Simulation summary

[DFT (LDA)] Fe3Co2Ir2Cu (P4mm), 1 + 1 superlattice (remark: doubtful: it includes the strain energy of another functional's geometry): formation enthalpy = 0.08 eV per atom
[DFT-HSE06] Zr4SiGe (P4/nbm), 1 + 1 superlattice: calculated bandgap energy = 0.00 eV
[DFT-r2SCAN] Au4In4SnBi (P3m1), 1 + 1 superlattice (remark: doubtful: differences from other cells or methods may come from unequal k-meshes, smearings or other settings): density of states within about 0.4 eV of the Fermi energy = 0.418 states/eV per atom
[DD-r2SCANH] ScGaInAlN4 (Pm), 1 + 1 superlattice (remark: doubtful: the cells may differ in a second way, such as a distortion that only some of them made, so their differences needn't come from the stated change): calculated bandgap energy = 3.17 eV
[PET-OMat-S (machine-learned potential)] VGeO2 (R-3m): volume = 12.8 Å³/atom
[DFT-PBEsol] AgInSeTe (R3m): volume = 30.4 Å³/atom
[DFT-PBEsol] cubic dititanium carbide: volume = 13.0 Å³/atom
[BLYP] W2B (ditungsten boride) (I4/mcm): density of states within about 0.4 eV of the Fermi energy = 0.552 states/eV per atom
[DFT-r2SCAN] Nb5V5Cr2 (Pmma), 2 + 2 superlattice: volume = 14.9 Å³/atom
[DFT-PBEsol] BaNiPdGa (P21/m), 2 + 2 superlattice: formation enthalpy = -0.46 eV per atom
[MACE-MPA-0 (machine-learned potential)] α′-Ag3In (Pm-3m): formation enthalpy = -0.05 eV per atom
[v2-sregTM] W4B3C3 (Amm2), 1 + 1 superlattice (remark: doubtful: the cells may differ in a second way, such as a distortion that only some of them made, so their differences needn't come from the stated change): density of states within about 0.4 eV of the Fermi energy = 0.364 states/eV per atom